DFT results

Calculations on a surface Ru atom (bonded to 2 H and 9 Ru, and to C of the adsorbate; 0.2 Å above the adsorbate-free surface's top heavy atom) beside reacted CF2 (turned into CHF2 (with H from the slab, on Ru)) on (0001) surface of ruthenium with every fcc hollow occupied by one hydrogen atom (coverage 0.99 per nm²) with r²SCAN on r²SCAN+rVV10 geometries (remark: other products may be lower) yield a ground-state QTAIM charge of Ru of 0.23 e and an atoms-in-molecules (AIM) charge on Ru with the core vacancy present and its charge counted of -0.10 e.
With r²SCAN on r²SCAN+rVV10 geometries, we obtain for a surface Ru atom (bonded to 6 Al and 4 Ru, and to F of the adsorbate; level with the adsorbate-free surface's top heavy atom; one of 2 alike) beside reacted SiF4 (split into F3Si (on Ru) and F (on Al and Ru)) on bare (110) face of RuAl (coverage 1.00 per nm²) (remark: other products may be lower) a ground-state QTAIM charge of Ru of -1.46 e and an atoms-in-molecules (AIM) charge on Ru with the core vacancy present and its charge counted of -1.34 e.